Compound; Space group; System; Method; Remark; Result
pyrochlore Lu2Ru2O7; -; -; Boltzmann equation in r2SCAN; without scattering by spins; "κL anisotropy (max/min) at 300 K from the r²SCAN phonon BTE 1.00; lowest principal lattice thermal conductivity at 300 K from the phonon Boltzmann equation with r2SCAN force constants 3.35 W m⁻¹ K⁻¹; κl,avg at T = 300 K (r²SCAN) 3.35 W m⁻¹ K⁻¹"
ScTe; P63/mmc; wavelength: 555, thickness: 200; DFT (PBEsol); -; "minimum plasma energy over polarizations 1.77 eV; principal plasma energy ratio ħω_p,mid/ħω_p,max 1; reflectance R at λ = 555 nm 25 %; plasmonic figure of merit −ε′/ε″ at 555 nm 0.00; CIE 1976 lightness (L*) 59.3; CIELAB red–green component 9"
CoGa; P21, #4; -; DFT (r2SCAN); the magnetic order is undecided; "highest magnetic moment on any atom 1.29 μ_B; magnetisation μ0M 0.00 T; Fermi-level spin polarization magnitude 0.00 %; ferromagnetic stabilization energy relative to the lowest competing magnetic order -2 meV per magnetic atom"
Ti4NbCo5; P4/mmm, #123; -; DFT (r2SCAN); -; "calculated density 7.07 g/cc; decomposition energy (negative if stable) 3 meV atom⁻¹; cohesive energy (E_coh) 5.23 eV per atom; N(EF) 0.60 per eV per atom"
YAuIn2; I4/mmm, #139; -; DFT (r2SCAN); -; V/N 23.0 Å³/atom
Nb6GeC3; P21/m, #11; -; r2SCAN, from the optical spectrum; -; free-carrier plasma energy 2.57 eV
CaAs2O6; P-31m, #162; -; HSE06, on the structure from r2SCAN; -; optical dielectric constant ε∞ calculated with HSE06 3.24
ScIn3S6; R3, #146; -; HSE06 with spin-orbit coupling where it matters, averaged at 300 K, over all directions; -; avg. mh* at the HSE06 level 1.23 m_0
Ca2YSe3; P-3m1, #164; -; r2SCAN+rVV10; -; V/N 24.8 Å³/atom
LaIr2Ge2; P4/nmm, #129; -; r2SCAN, harmonic; -; "maximum phonon wavenumber at the r2SCAN level 263 cm-1; lowest phonon frequency at cell-doubling wave vectors from r2SCAN (negative values denote imaginary modes) 37 cm-1; r2SCAN first phonon gap ω_top/ω_bottom (no gap = 1) 1.11; r2SCAN rms vibrational amplitude of Ge per Cartesian direction at 0 K 0.0381 angstrom; average vibrational frequency of Ge (r2SCAN) 190 cm-1; germanium mean force constant ⟨F⟩ calculated with r2SCAN 167 N/m"
ScHf; Pmma; spin-orbit: if heavy; Eliashberg theory (on r2SCAN's linear response, with PBEsol's spin-orbit correction); -; "clean-limit coherence length (r2SCAN, with any SOC correction) 232 nm; relative spread of the superconducting gap over the Fermi surface (r2SCAN, with any SOC correction) 57 %; λ⟨ω²⟩ (r2SCAN, with any SOC correction) 144 meV²"
ThNbSi3; P63/mmc, #194; -; DFT (r2SCAN); -; resistivity ρ at 300 K 27.7 micro-ohm cm
Sc2GeTe4; R-3m, #166; -; r2SCAN, averaged at 300 K, over all directions; -; average hole effective mass 0.45 m_0
U2Ni3Si6; Cmmm, #65; -; r2SCAN, from the optical spectrum; -; free-carrier plasma energy 1.75 eV
Mg2InSbO6; R3, #146; -; hybrid DFT (HSE06); -; magnetic moment per atom 0.00 μ_B/atom
Ag3Cd2; Fdd2, #43; (131) slab; DFT (r2SCAN); -; E_surf 0.90 J m-2